Calculated properties

Crystal & Case & Method & Remark & Quadrupole interaction constant C_Q of the ⁷¹Ga nucleus [MHz] & EFG asymmetry parameter η \\
\hline
amorphous InGaZnO4 of low density (5.24 g/cm³) & Ga atom (neighbours O at 1.84, 1.89, 1.97 and 2.15 Å; H at 1.65 Å; nearest metal In at 3.03 Å; 1.65 Å from the defect) at an O vacancy holding one H (charge -1; as H on metal; the missing O was bonded to 1 In, 1 Ga and 1 Zn; nearest metals Ga at 1.7 Å, Zn at 1.9 Å, Zn at 2.9 Å, In at 3.2 Å and In at 3.6 Å) & LAK on r²SCAN geometries & such values missed their lab check; a learned potential made the glass; it may ionize in a larger cell; metals trap two of the electrons, and in HSE06 such forms are almost never as stable as charge +1; the sign means little, as η is near 1 & -11.9 & 0.90 \\